With optB86b-vdW, we obtain for ordered Sn<sub>0.5</sub>Ge<sub>0.5</sub>O<sub>2</sub> (I-4m2) (-0.8% biaxial strain in the (001) plane) an energy relative to the unstrained cell of 1.313 meV/atom and a mean in-plane stress, positive in tension of -1.949 GPa.
With WC, we obtain for AlInBP<sub>3</sub> (Cm) (+1.2% uniaxial strain along [010]) an energy relative to the unstrained cell of 1.019 meV/atom and a uniaxial stress, positive in tension of 1.581 GPa.